Computed values

With MS-B86bl, we obtain for an Al atom occupying an As lattice site (AlAs) (next to 3 Pd and 6 Y) in YPdAs in P31m (1-in-9 replacement) (remark: doubtful: it includes the strain energy of another functional's geometry) a substitution energy E_sub of 2.2 eV.

With DFT (PBEsol), we obtain for TaNb3Au8 in Immm a formation enthalpy of -0.2 eV atom⁻¹.